Simulation summary

- Pd3PtCu4 [Im-3m, no. 229]: r2SCAN excess enthalpy over a mechanical mixture of Pm-3m PdCu and Pm-3m PtCu -10.70 meV per atom